- Ni2SnAs (Pmmn): r²SCAN cell length a 3.762 angstrom, lattice parameter b 5.061 angstrom, length of lattice vector c 6.473 angstrom
- HfZr3S4Se4 (P3, No. 143), point defect Sb_S (next to 1 Hf and 2 Zr), 1 in 12: r2SCAN+D3(BJ) cell length a 7.471 angstrom, length of lattice vector c 6.008 angstrom, ⟨d⟩ from the doped site to its 3 NNs 2.890 angstrom, atomic volume change ΔΩ/Ω_0 0.672 %
- NbIrCo2 (P4/mmm, No. 123), point defect Mn_Co, 1 in 16: PBEsol cell length a 3.724 angstrom, length of lattice vector c 3.665 angstrom, ⟨d⟩ from the doped site to its 12 NNs 2.625 angstrom, atomic volume change ΔΩ/Ω_0 0.324 %
- YAuSi (P63mc, No. 186), point defect Zr_Y, 1 in 8: PBEsol cell length a 4.224 angstrom, length of lattice vector c 7.668 angstrom, ⟨d⟩ from the doped site to its 12 NNs 3.049 angstrom, atomic volume change ΔΩ/Ω_0 -1.191 %
- In3GaP2Sb2 (R3m), Zn substituting for Ga, 1 in 4: r²SCAN cell length a 4.301 angstrom, length of lattice vector c 42.78 angstrom, ⟨d⟩ from the doped site to its 4 NNs 2.546 angstrom, atomic volume change ΔΩ/Ω_0 -0.622 %
- La2Pt4InSi3 (C222, No. 21): r²SCAN cell length a 6.125 angstrom, lattice parameter b 6.158 angstrom, length of lattice vector c 10.25 angstrom
- Ba2AlTe4 (P21/m, No. 11): r²SCAN cell length a 8.148 angstrom, lattice parameter b 6.805 angstrom, length of lattice vector c 9.922 angstrom
- beta-Mg2SiO4, point defect Ti_Mg (site 1 of 3), 1 in 8: HSE06 cell length a 5.728 angstrom, lattice parameter b 11.51 angstrom, length of lattice vector c 8.312 angstrom, ⟨d⟩ from the doped site to its 6 NNs 2.133 angstrom, atomic volume change ΔΩ/Ω_0 1.854 %
- SrB6 (Pm-3m, No. 221), point defect Na_Sr, 1 in 8: r²SCAN cell length a 4.185 angstrom, ⟨d⟩ from the doped site to its 24 NNs 3.072 angstrom, atomic volume change ΔΩ/Ω_0 -0.354 %
- Pt3Si (C2/m), Au substituting for Pt (site 1 of 3), 1 in 24: r²SCAN cell length a 7.706 angstrom, lattice parameter b 7.872 angstrom, length of lattice vector c 5.399 angstrom, ⟨d⟩ from the doped site to its 2 NNs 2.566 angstrom, atomic volume change ΔΩ/Ω_0 0.630 %
- Pt2B (P63/mmc, No. 194): r²SCAN cell length a 2.928 angstrom, length of lattice vector c 10.34 angstrom
- Ti5Sn3 (P63/mcm, No. 193): PBEsol cell length a 7.978 angstrom, length of lattice vector c 5.376 angstrom; vs measured: a = 8.049, c = 5.454 Å (D8_8, Mn5Si3 type)